At the r2SCAN level, Cl_i migration in Mo2C (dimolybdenum carbide) (Pbcn) (remark: not checked against measurements; the lowest interstitial has a host atom off its site, which may take a high barrier to reach; in the undisturbed crystal it would dissolve less, bind to vacancies more strongly and perhaps move faster; the small cell strains the saddle, raising its energy; reaching this path from the most stable site may cost more) shows a migration barrier for diffusion along [001] (without zero-point energy) of 0.64 eV and a migration barrier for diffusion along [001] (with zero-point energy) of 0.62 eV.
At the RPBE on rescaled r2SCAN geometries level, C_i migration in tantalum nitride (Ta4N5) (I4/m) (along the migration path, C displaces a host N atom and occupies its site) (remark: not checked against measurements) shows a migration barrier for diffusion along [001] (without zero-point energy) of 2.82 eV and a migration barrier for diffusion along [001] (with zero-point energy from r2SCAN) of 2.77 eV.
According to r2SCAN+rVV10 on rescaled r2SCAN geometries, Cl_i migration in IrO2 (iridium oxide) (P42/mnm) (stable configuration: substitutional Cl on the O sublattice plus the ejected O atom) (remark: not checked against measurements; an unconverged hop may be higher; a lower path may have been missed; reaching this path from the most stable site may cost more) has a migration barrier for diffusion along [001] (without zero-point energy) of 0.50 eV and a migration barrier for diffusion along [001] (with zero-point energy from r2SCAN) of 0.47 eV.